Calculated properties

Calculations on InGa4P5 in I-4 with GFN1-xTB (tight binding) yield a lowest ω$_{opt}$(Γ) (< 0 if imaginary) of 87.73 1/cm.
With PBE, we obtain for Cd$_3$SeTe$_2$ in Imm2, no. 44 (biaxially strained by +2.25% in the (001) plane) a calculated lowest direct bandgap of 0.353 eV.
Calculations on CdPbO2 in P4mm with LDA (VWN) (remark: doubtful) yield a directionally averaged hole effective mass (harmonic mean) of 0.670 m_0.
Calculations on RbNaMnO$_3$ in Cmcm, no. 63 with r2SCAN yield a total magnetic moment per atom of 0.0 μ_B/atom.